Ca2Zr7O16 [R-3], neutral vacancy on the calcium sublattice (VCa), Ca-rich by r2SCAN => ΔM_tot 0.0 μB